First-principles data

An In atom (neighbours O at 2.08, 2.13, 2.14, 2.16 and 2.18 Å; nearest metal In at 3.24 Å; 2.47 Å from the defect) at an O vacancy (charge +2; the missing O was bonded to 1 In, 1 Ga and 2 Zn; nearest metals Zn at 2.1 Å, In at 2.5 Å, Ga at 2.6 Å, Zn at 2.7 Å and Zn at 3.5 Å) in amorphous multicomponent oxide with In, Ga and Zn cations in a mole ratio of 4:2:3 was studied in r2SCAN (remark: not checked against measurements; a learned potential made the glass; includes a lasting rearrangement of the glass; without the cell's charged background, about 0.2 eV higher per unit of positive charge; with the core hole its sign may differ), where its initial-state In 1s binding-energy shift (relative to its element's mean in the defect-free film) equals 0.35 eV and its initial-state In 1s binding-energy shift (relative to the same atom without the defect) equals 0.42 eV.

Within ωB97M-V//r2SCAN+rVV10, the reaction MoOF3* + H2 → MoHOF2* + HF on amorphous SiO2 (4.1 OH per nm²) that has undergone O-H* + MoOF4 → O-MoOF3* + HF (A = 1.45 nm² per cell) (remark: not checked against measurements; one patch of a glass that a learned potential made; the slab has a lower form) is found to have an activation barrier (from the adsorbed state) of 1.84 eV, a transition-state energy (relative to the separated reactants) of 1.73 eV, a reaction energy (from the separated reactants to the adsorbed products) of 0.99 eV, a reaction energy (from the separated reactants to the separated products) of 1.11 eV and a desorption energy of the gaseous product of 0.12 eV.

Interstitial Ta in Dy2O3 (space group Ia-3) was studied in HSE06 (remark: a lower state may be missing; this method missed its lab check), where its highest stable charge equals 5 e and its lowest stable charge equals -1 e.

A surface Ru atom (bonded to 9 Ru, and to O of the adsorbate; level with the adsorbate-free surface's top heavy atom; one of 2 alike) beside intact adsorbed MeSO3H on bare Ru(0001) slab (coverage 0.99 × 10¹⁴ cm⁻²) was studied in r2SCAN ΔSCF on r2SCAN+rVV10 geometries (remark: its lab check passed, but had no case like this; at best metastable, as a reacted form is lower), where its core-level Ru 3d5/2 binding energy (from the Fermi level, calibrated to one measured line) equals 279.76 eV, its core-level Ru 3d5/2 binding-energy shift (relative to the substrate's own line) equals -0.23 eV, its initial-state part of the Ru 3d5/2 shift (relative to the substrate's own line) equals -0.17 eV and its final-state (screening) part of the Ru 3d5/2 shift (relative to the substrate's own line) equals -0.06 eV.

the Al–I scission step Al(C5H7O2)I* → Al(C5H7O2)* + I* (C5H7O2 = acetylacetonate) on Al/Rh-terminated RhAl(110) (acac: acetylacetonate) was studied in r2SCAN+rVV10//rev-vdW-DF2 (remark: the same calculation in rev-vdW-DF2 missed its lab check; a pose with a barely broken bond is lower; an earlier saddle may be higher; the top lies below the separated reactants or products), where its activation barrier from the adsorbed reactant equals -0.07 eV.

SiCl4 on the bare nickel (100) surface (coverage 1.04 × 10¹⁴ cm⁻², molecular state) was studied in r2SCAN+rVV10 (remark: at best metastable, as a reacted form is lower in r2SCAN+rVV10), where its deformation energy of the surface equals 0.13 eV, its deformation energy of the adsorbate equals 0.03 eV, its interaction energy of the deformed adsorbate and surface equals -0.87 eV, its nonlocal dispersion term of the adsorption energy equals -0.49 eV, its zero-point energy change on adsorption equals 0.01 eV and its highest harmonic wavenumber of the adsorbate equals 617 cm-1.

Br-atom loss on electron ionization of gaseous GeFBr3 (products: GeFBr2⁺ + Br + 2 e⁻) was studied in PBE0-D3(BJ)//ωB97X-D3(BJ) (remark: not checked against measurements), where its thermochemical threshold energy at 0 K equals 11.71 eV.

a lone Ir adatom at a B-type step edge on the Ir(111) surface was studied in transition-state theory on PBEsol with r2SCAN+rVV10's prefactor (remark: the same calculation in r2SCAN+rVV10 missed its lab check on barriers), where its rate per path of descending the step by a hop (25 °C) equals 190000 s⁻¹, its rate per path of descending the step by a hop (100 °C) equals 4.8e+06 s⁻¹, its rate per path of descending the step by a hop (250 °C) equals 1.9e+08 s⁻¹ and its rate per path of descending the step by a hop (400 °C) equals 1.4e+09 s⁻¹.